crystal	space group	system	method	result	experiment
trigonal Se	P3221	-	DFT (PBEsol)	lattice parameter a 4.036 Å; c-axis lattice parameter 5.127 Å	a = 4.36, c = 4.95 Å (gray, 298 K)
monoclinic ThTe2I2	C2/m, No. 12	2D sheet, N = 2 layers	rVV10	electron affinity 4.6 eV	-
tetragonal Pt6Ag5Au	I4/mmm, No. 139	-	EAM (force field)	cell volume per atom 16 Å³/atom	-
diamond-cubic Ge	Fd-3m	(001) surface, 4.3 Å film, hydrogen-capped	r²SCAN+D3(BJ)	calculated E_g 2.6 eV	-